Simulation summary

According to r2SCAN, NiO2 in Pnnm has a net magnetization of 0.00 μB/atom.